alpha-cristobalite SiO₂ (101) surface, single silanol coverage 4.9 /nm², reaction O-Fe(acac)2* + H2O → O-Fe(OH)(acac)* + Hacac (co-reactant's ligand exchange; following O-H* + Fe(acac)3 → O-Fe(acac)2* + Hacac; the grafted Fe is bonded to one O of the surface), 1.63 nm² surface cell; r2SCAN+rVV10; formed Fe-O bond length in the final state (FS) 1.88 Å; formed H-O bond length in the final state (FS) 0.98 Å